Ca2InO3F [P4/nmm] | SevenNet-0 (machine-learned potential) | ΔH_f -2.52 eV per atom